Simulation summary

| formula | space group | case | method | remark | defect's deepest level, from the nearer band edge [eV] | defect's donor level, below the conduction-band bottom [eV] |
|---|---|---|---|---|---|---|
| Bi$_{2}$Se$_{3}$ | No. 12 | interstitial H atom | a hydrogen-like model (on r2SCAN+rVV10's band mass) | a hydrogen-like estimate | 0.00 | 0.00 |